* Pt2 Si2 Zn1 (C2/m): r²SCAN V/N 16.1 Å³ per atom
* Ag1 Al1 Zn1 (P-6m2): HSE electronic DOS in a window of about ±0.2 eV centered on the Fermi energy 0.329 states/eV per atom
* I1 La1 Na2 O6 (R-3), +2% (11-20) biaxial strain: r²SCAN frequency of the lowest Γ-point optical mode (negative values denote imaginary frequencies) 84.14 1/cm, mean electronic dielectric constant ε∞ 3.392, directionally averaged long-wavelength refractive index 1.842
* O1 Se2 V1 Y1 (C2/m): HSE (remark: doubtful) computed band gap 0.53 eV
* Ga1 Sb1 Se1 (Pm): DSH computed band gap 1.79 eV
* Mo1 Nb3 Ru2 (P4/mmm): HSE12s computed band gap 0.00 eV
* Ge1 Pt2 Si1 (Pmc2_1): OFR2 ΔEf -0.55 eV/atom
* Ga4PAsSb2 (R3m), at 1.5 GPa: MS-PBEl electronic DOS in a window of about ±0.2 eV centered on the Fermi energy 0.023 states/eV per atom